Computed values

a-InGaZnO4 obtained at a quenching rate of 270 K ps⁻¹, O atom (bonded to 1 In and 2 Ga; 2.65 Å from the defect) at an O vacancy holding one H (charge +1; as H on metal; the missing O was bonded to 1 In, 1 Ga and 1 Zn; nearest metals Ga at 2.0 Å, In at 2.1 Å, Zn at 2.7 Å, In at 3.1 Å and Ga at 3.4 Å) / LAK on r2SCAN geometries (remark: such values missed their lab check; a learned potential made the glass) / C_Q (e²qQ/h) of ¹⁷O 5.36 MHz